Simulation summary

crystal	space group	theory	result	experiment
KAg	R-3m	r²SCAN+rVV10	mass per unit volume 3.00 g/cm3; ΔE vs. competing phases 102 meV/atom; cohesive energy (E_coh) 1.94 eV/atom; density of states at the Fermi level 0.34 per eV per atom	-
Ca₈NiPt₇F₄₈	R3̄	r2SCAN meta-GGA	mass per unit volume 4.80 g/cm3; ΔE vs. competing phases 1 meV/atom; cohesive energy (E_coh) 4.21 eV/atom	-
CuIn2AsS2	I-4m2	r²SCAN+rVV10	mass per unit volume 5.15 g/cm3; ΔE vs. competing phases 33 meV/atom; cohesive energy (E_coh) 3.62 eV/atom	-
ScNi₂Ge	Fm3̄m	r2SCAN meta-GGA	mass per unit volume 7.34 g/cm3; ΔE vs. competing phases 120 meV/atom; cohesive energy (E_coh) 4.83 eV/atom; density of states at the Fermi level 0.54 per eV per atom	-
Mg₅O₄(OH)₂	R3̄m	r²SCAN+rVV10	mass per unit volume 3.25 g/cm3; ΔE vs. competing phases 12 meV/atom; cohesive energy (E_coh) 4.96 eV/atom	-
Si₂Se	Cmcm	r²SCAN+D4	mass per unit volume 3.26 g/cm3; ΔE vs. competing phases 53 meV/atom	-
Ta2Ni3Rh3	Amm2	r2SCAN meta-GGA	mass per unit volume 13.22 g/cm3; ΔE vs. competing phases 26 meV/atom; cohesive energy (E_coh) 6.22 eV/atom; density of states at the Fermi level 0.68 per eV per atom	-
NaGeSbTe₃	P3m1	r²SCAN+rVV10	mass per unit volume 5.60 g/cm3; ΔE vs. competing phases 23 meV/atom; cohesive energy (E_coh) 2.93 eV/atom	Ge0.5Na0.5Sb0.5Te1.5 (alloy, cubic, Fm-3m): density 5.64 g/cm³ (calculated from lattice parameters; quenched, metastable)
zinc silicate phase II	-	r2SCAN meta-GGA	mass per unit volume 4.66 g/cm3; ΔE vs. competing phases 15 meV/atom; cohesive energy (E_coh) 4.93 eV/atom	Zn2SiO4 (willemite, R-3): density 3.9 g/cm³
YZr₅	P6̄2m	r2SCAN meta-GGA	mass per unit volume 6.11 g/cm3; ΔE vs. competing phases 48 meV/atom; cohesive energy (E_coh) 5.38 eV/atom; density of states at the Fermi level 0.69 per eV per atom	-
Y₂Rh₃Sn₅	Cmc2₁	r²SCAN+rVV10	mass per unit volume 8.64 g/cm3; ΔE vs. competing phases -18 meV/atom; cohesive energy (E_coh) 5.14 eV/atom; density of states at the Fermi level 0.39 per eV per atom	-
PdAu₂Se	Cmcm	r2SCAN meta-GGA	mass per unit volume 13.00 g/cm3; ΔE vs. competing phases 193 meV/atom; cohesive energy (E_coh) 3.35 eV/atom; density of states at the Fermi level 0.33 per eV per atom	-
Hf5N4	R-3m	r2SCAN meta-GGA	mass per unit volume 13.64 g/cm3; ΔE vs. competing phases 64 meV/atom; cohesive energy (E_coh) 7.41 eV/atom; density of states at the Fermi level 0.46 per eV per atom	-
Pd₈Te	I4/mmm	r2SCAN meta-GGA	mass per unit volume 11.60 g/cm3; ΔE vs. competing phases 12 meV/atom; cohesive energy (E_coh) 4.02 eV/atom; density of states at the Fermi level 0.99 per eV per atom	-
Ca2Cu3Ge5	Ibam	r2SCAN meta-GGA	mass per unit volume 5.88 g/cm3; ΔE vs. competing phases 56 meV/atom; cohesive energy (E_coh) 3.86 eV/atom; density of states at the Fermi level 0.23 per eV per atom	-
Si₂BAs	R3m	r²SCAN+rVV10	mass per unit volume 3.50 g/cm3; ΔE vs. competing phases 184 meV/atom; cohesive energy (E_coh) 4.67 eV/atom	-
Rb₅TlSe₄	P2₁/m	r²SCAN+rVV10	mass per unit volume 4.28 g/cm3; cohesive energy (E_coh) 2.85 eV/atom	-
Sc₁₁Ga₂₀RuO₄₈	P1	r2SCAN meta-GGA	mass per unit volume 5.36 g/cm3; cohesive energy (E_coh) 5.64 eV/atom	-
Na₃Fe₅O₉	C2/c	r²SCAN+rVV10	mass per unit volume 3.90 g/cm3; ΔE vs. competing phases 11 meV/atom; cohesive energy (E_coh) 4.93 eV/atom	-
VFeAs₂	Pmc2₁	r2SCAN meta-GGA	mass per unit volume 6.88 g/cm3; ΔE vs. competing phases 38 meV/atom; cohesive energy (E_coh) 4.11 eV/atom; density of states at the Fermi level 0.40 per eV per atom	-
V₃W₂O₁₂	Pbcn	r²SCAN+U	mass per unit volume 4.36 g/cm3; ΔE vs. competing phases 85 meV/atom; density of states at the Fermi level 0.15 per eV per atom	-
CdCN2	R-3m	GGA-PBEsol	mass per unit volume 4.86 g/cm3; ΔE vs. competing phases 72 meV/atom	-
ZrMnAs	Pnma	r²SCAN+rVV10	mass per unit volume 7.48 g/cm3; ΔE vs. competing phases 4 meV/atom; cohesive energy (E_coh) 5.06 eV/atom; density of states at the Fermi level 0.60 per eV per atom	-
Hf₁₅WO₃₂	Cm	r2SCAN meta-GGA	mass per unit volume 11.75 g/cm3; ΔE vs. competing phases 148 meV/atom; cohesive energy (E_coh) 7.60 eV/atom	-